An ordered monolayer of the phosphonic acid C12H24F3O3P (R-PO(OH)2 → RPO3H* + ½ H2, R = 12,12,12-trifluorododecyl) on clean Co(0001) (3.81 molecules per square nanometre, with 1 in the computational cell) was studied in optB88-vdW on rev-vdW-DF2 geometries (remark: this kind of calculation missed its lab check; such changes were mostly too negative; noisy by about 0.05 eV), where its ΔΦ equals -0.12 eV.
An ordered monolayer of the phosphonic acid C4H11O3P (R-PO(OH)2 → RPO3H* + ½ H2, R = butyl) on clean Al(111) (4.15 molecules per square nanometre, with 2 in the computational cell) was studied in rev-vdW-DF2 (remark: this kind of calculation missed its lab check; such changes were mostly too negative; a thicker slab binds a little more weakly), where its ΔΦ equals -1.76 eV.
An ordered monolayer of the phosphonic acid C11H26NO3P (R-PO(OH)2 → RPO3H* + H*, R = 11-aminoundecyl, H* on a surface anion) on bare wurtzite ZnO(10-10) (2.98 molecules per nm², 1 per cell) was studied in r2SCAN+rVV10 on rev-vdW-DF2 geometries (remark: this kind of calculation missed its lab check; such changes were mostly too negative), where its coating-induced vacuum level shift without band bending equals -1.31 eV.
An ordered monolayer of the phosphonic acid C11H23O3P (R-PO(OH)2 → RPO3H* + ½ H2, R = undec-10-enyl) on clean Rh(111) (3.22 molecules per square nanometre, with 1 in the computational cell) was studied in optB88-vdW on rev-vdW-DF2 geometries (remark: this kind of calculation missed its lab check; such changes were mostly too negative; noisy by about 0.05 eV), where its ΔΦ equals -1.10 eV.
Within BEEF-vdW on rev-vdW-DF2 geometries, an ordered monolayer of the carboxylic acid C12H24O3 (R-COOH → RCOO* + H*, R = 11-hydroxyundecyl, H* on a surface anion) on bare rutile TiO$_2$(110) (2.61 molecules per square nanometre, with 1 in the computational cell) (remark: this kind of calculation missed its lab check; sensitive to the slab's thickness; such changes were mostly too negative) is found to have a coating-induced vacuum level shift without band bending of -1.12 eV.
An ordered monolayer of the phosphonic acid C11H23O3P (R-PO(OH)2 → RPO3H* + H*, R = undec-10-enyl, H* on a surface anion) on bare rutile SnO$_2$(110) (2.33 molecules per square nanometre, with 1 in the computational cell) was studied in r2SCAN+rVV10 on rev-vdW-DF2 geometries (remark: this kind of calculation missed its lab check; sensitive to the slab's thickness; such changes were mostly too negative; protons moved, so the layer isn't quite the equation's product), where its coating-induced vacuum level shift without band bending equals -1.17 eV.
An ordered monolayer of the phosphonic acid C12H27O3P (R-PO(OH)2 → RPO3H* + ½ H2, R = dodecyl) on clean Ni(111) (4.81 molecules per square nanometre, with 1 in the computational cell) was studied in BEEF-vdW on rev-vdW-DF2 geometries (remark: this kind of calculation missed its lab check; such changes were mostly too negative), where its ΔΦ equals -1.11 eV.
An ordered monolayer of the sulfonic acid C18H38O3S (R-SO3H → RSO3* + H*, R = octadecyl, H* on a surface anion) on bare m-ZrO$_2$(001) surface (3.73 molecules per square nanometre, with 1 in the computational cell) was studied in BEEF-vdW on rev-vdW-DF2 geometries (remark: this kind of calculation missed its lab check; such changes were mostly too negative; the surface may rebuild to a lower form), where its coating-induced vacuum level shift without band bending equals -0.85 eV.
Within r2SCAN+rVV10 on rev-vdW-DF2 geometries, an ordered monolayer of the carboxylic acid C12H24O2 (R-COOH → RCOO* + ½ H2, R = undecyl) on bare Ag(111) (4.63 molecules per nm², 1 per cell) (remark: this kind of calculation missed its lab check; such changes were mostly too negative) is found to have a ΔΦ of -0.44 eV.
Within rev-vdW-DF2, an ordered monolayer of the carboxylic acid C11H5F17O2 (R-COOH → RCOO* + ½ H2, R = 1H,1H,2H,2H-perfluorodecyl) on bare CoSi2(111), ending in a Si-Co-Si trilayer (2.73 molecules per square nanometre, with 1 in the computational cell) (remark: this kind of calculation missed its lab check; such changes were mostly too negative) is found to have a ΔΦ of -1.28 eV.
Within r2SCAN+rVV10 on rev-vdW-DF2 geometries, an ordered monolayer of the alkyne C6H10 (R-C≡CH → RCC* + ½ H2, R = butyl) on clean Au(111) (3.92 molecules per square nanometre, with 2 in the computational cell) (remark: this kind of calculation missed its lab check; such changes were mostly too negative; without the herringbone reconstruction) is found to have a ΔΦ of -2.06 eV.
An ordered monolayer of the phosphonic acid C6H2F5O3P (R-PO(OH)2 → RPO3H* + H*, R = pentafluorophenyl, H* on a surface anion) on bare m-HfO$_2$(001) surface (3.79 molecules per square nanometre, with 2 in the computational cell) was studied in optB88-vdW on rev-vdW-DF2 geometries (remark: this kind of calculation missed its lab check; such changes were mostly too negative; the surface may rebuild to a lower form; protons moved, so the layer isn't quite the equation's product; includes a rearrangement of the surface), where its coating-induced vacuum level shift without band bending equals -0.52 eV.